Computed values

HSE06 gives N at an interstitial site adjacent to O at an interstitial site in 4H-SiC (4H polytype, charge 0, spin 1/2, about Cs symmetry, nucleus: C with 4 Si at 1.84 to 1.93 Å, 3.14 Å from the atom with the most spin, mean of 2 alike) (remark: this charge is never the stable one) an isotropic ¹³C hyperfine coupling a of 26.7 MHz, an axial ¹³C hyperfine coupling b (A∥ = a + 2b) of 3.92 MHz, a net spin on the atom (in its Voronoi cell) of 0.036 electrons, a net s spin on the atom (in its PAW sphere) of 0.004 electrons and a net p spin on the atom (in its PAW sphere) of 0.021 electrons.

DD-PBE0 on HSE06 geometries gives the nitrogen-vacancy (NV) center in C [Fd-3m, #227] (charge -2, spin 1/2, about Cs symmetry, nucleus: C with 4 C at 1.54 to 1.56 Å, 2.46 Å from the atom with the most spin, mean of 2 alike) an isotropic ¹³C hyperfine coupling a of 25.5 MHz, an axial ¹³C hyperfine coupling b (A∥ = a + 2b) of 3.02 MHz and a net spin on the atom (in its Voronoi cell) of 0.025 electrons.